DFT results

## CsUSe2 (cesium uranium selenide) in R-3m
r²SCAN+rVV10 results
U 6d PDOS at EF (states/eV/U atom): 0.061
U 5f PDOS at EF (states/eV/U atom): 0.28
Se 4p PDOS at EF (states/eV/Se atom): 0.022